r2SCAN run on B4CTi2V [P63/mmc] finished: shear modulus G = 238.4 GPa, Young's modulus = 552 GPa
r2SCAN+rVV10 run on LiS2Sc [R-3m] finished: mean atomic volume = 17.7 A^3/atom
r2SCAN run on C6Cs2FeN6Na [P21/c] (remark: the magnetic order is undecided) finished: largest local moment = 0.87 μ_B, μ_0M = 0.04 T, E(lowest non-FM order) − E(FM) = 0.0 meV per magnetic atom
r2SCAN run on Ni2SnY2 [P4/mbm] finished: mass per unit volume = 6.95 g cm⁻³, energy relative to the most stable decomposition products = 37 meV per atom, cohesive energy = 4.73 eV per atom, DOS(E_F) = 0.52 per eV per atom
PBE run on Br2SZr2 [R-3m] finished: mean atomic volume = 25.9 A^3/atom
HSE06 run on B2F2O3Sr [P21] finished: formation energy per atom = -3.08 eV per atom
r2SCAN run on Be3KLi2P3 [P21/m] finished: net magnetic moment μ = 0.00 μB per atom
G0W0 with the Bethe-Salpeter equation (from r2SCAN) run on BaFNaTe [P4/nmm] finished: calculated G0W0+BSE optical gap = 4.06 eV, energy of the lowest-lying direct excitonic state at the G₀W₀+BSE level = 4.06 eV, S_1 exciton binding energy on the G₀W₀ band structure = 0.42 eV
r2SCAN run on GaLi2Rh [F-43m] finished: mass per unit volume = 5.91 g cm⁻³, cohesive energy = 3.35 eV per atom, DOS(E_F) = 0.31 per eV per atom
r2SCAN+rVV10 run on Ce2HfO6 [I4/mmm] finished: mean atomic volume = 12.4 A^3/atom
r2SCAN+U run on MnO6Y2Zn [P21/c] finished: largest local moment = 2.62 μ_B, μ_0M = 0.32 T, E(lowest non-FM order) − E(FM) = 1 meV per magnetic atom
the Bethe-Salpeter equation (on r2SCAN's bands) run on FO7Ta3 [Cmm2] finished: BSE binding energy of the lowest singlet exciton = 0.234 eV, offset above S_1 of the lowest singlet exciton that is not optically dark = 234 meV, E(S_1) − E(T_1) = 1.1 meV